Simulation summary

TiNbAl (P6$_3$/mmc, hexagonal) (sheared by +3.6% between the [11$\bar{2}$0] and [1$\bar{1}$00] axes) was studied in DFT (PBEsol) (remark: without LO-TO splitting), where its highest-frequency Γ mode without LO–TO splitting equals 361 1/cm.
Within DFT-LDA, ordered CdS$_{0.5}$Te$_{0.5}$ (R$\bar{3}$m, rhombohedral) (at p = 2 GPa) is found to have a mean atomic volume of 22.4 Å^3/atom.
Within r2SCAN meta-GGA, Na2YBiTe3Se (Pm) (-1% biaxial strain in the (010) plane) is found to have an ε(0) of 22.0.
Within DFT (PBEsol), Zn$_4$Se$_2$STe (Pm, monoclinic) is found to have a bulk modulus B of 62 GPa.
Within AM05, MgIn$_2$Se$_4$ (Fd$\bar{3}$m, cubic) is found to have a mean atomic volume of 25.9 Å^3/atom.
Within r2SCAN meta-GGA, MgMoNi2C (P4/mmm) is found to have a formation enthalpy of 0.05 eV per atom.
Within revM11, Mg$_2$CdO$_3$ (P$\bar{3}$m1, trigonal) (biaxial ε$_∥$ = -0.8%, (10$\bar{1}$0) plane) is found to have a calculated bandgap of 9.51 eV.
Within HISS, RbCd$_2$BO$_3$BrCl (R3, rhombohedral) is found to have a mean atomic volume of 26.3 Å^3/atom.